Calculated properties

1. Co2IrPd [P4/mmm]: r²SCAN bare conduction-electron plasma energy E_p 6.38 eV, minimum unscreened ħω_p over polarizations 5.40 eV, energy of the lowest-lying plasmon 23.52 eV, plasmonic quality factor −ε_1/ε_2 at 633 nm 0.51, α_s (opaque sample) 29 %, daylight transmittance of a 10 nm film 16 %
2. ordered AuIn0.5Al0.5 [P21/m]: r²SCAN bare conduction-electron plasma energy E_p 7.06 eV, minimum unscreened ħω_p over polarizations 5.82 eV, energy of the lowest-lying plasmon 12.22 eV, plasmonic quality factor −ε_1/ε_2 at 633 nm 0.85, α_s (opaque sample) 22 %, daylight transmittance of a 10 nm film 19 %
3. CaLa3Zn3 [Cmmm]: r²SCAN bare conduction-electron plasma energy E_p 2.16 eV, minimum unscreened ħω_p over polarizations 1.78 eV, energy of the lowest-lying plasmon 11.39 eV, plasmonic quality factor −ε_1/ε_2 at 633 nm 0.49, α_s (opaque sample) 36 %, daylight transmittance of a 10 nm film 26 %
4. Hf2CuAl [Amm2]: r²SCAN bare conduction-electron plasma energy E_p 4.15 eV, minimum unscreened ħω_p over polarizations 3.17 eV, energy of the lowest-lying plasmon 16.43 eV, plasmonic quality factor −ε_1/ε_2 at 633 nm 0.09, α_s (opaque sample) 45 %, daylight transmittance of a 10 nm film 36 %
5. SmNiSi3 [Cmmm]: r²SCAN bare conduction-electron plasma energy E_p 4.06 eV, minimum unscreened ħω_p over polarizations 2.56 eV, energy of the lowest-lying plasmon 17.05 eV, α_s (opaque sample) 48 %, daylight transmittance of a 10 nm film 22 %, hyperbolic window width 0.00 eV
6. Mg14GaSi [P-6m2]: r²SCAN bare conduction-electron plasma energy E_p 5.12 eV, minimum unscreened ħω_p over polarizations 4.98 eV, energy of the lowest-lying plasmon 11.76 eV, plasmonic quality factor −ε_1/ε_2 at 633 nm 1.8, α_s (opaque sample) 15 %, daylight transmittance of a 10 nm film 17 %
7. Pa2InSb3 [P-4m2]: r²SCAN+rVV10 bare conduction-electron plasma energy E_p 1.51 eV, minimum unscreened ħω_p over polarizations 1.36 eV, energy of the lowest-lying plasmon 15.78 eV, α_s (opaque sample) 48 %, daylight transmittance of a 10 nm film 23 %, hyperbolic window width 0.00 eV
8. Y3NiIr2In3 [P-62m]: r²SCAN bare conduction-electron plasma energy E_p 3.79 eV, minimum unscreened ħω_p over polarizations 2.91 eV, energy of the lowest-lying plasmon 13.62 eV, plasmonic quality factor −ε_1/ε_2 at 633 nm 0.04, α_s (opaque sample) 40 %, daylight transmittance of a 10 nm film 24 %